Task: estimate the PBEsol on HSE06 geometries result for a complex of an interstitial N atom and an interstitial N atom in 4H-silicon carbide (4H polytype, charge -1, spin 1/2, about C1 symmetry, nucleus: Si with 4 C at 1.84 to 1.89 Å, 2.52 Å from the atom with the most spin) (remark: this charge is never the stable one; the isotropic part lacks core polarization).
Answer: Fermi-contact hyperfine coupling a for silicon-29 -92.7 MHz and ²⁹Si dipolar hyperfine coupling T (A∥ = a$_{iso}$ + 2T) -8.94 MHz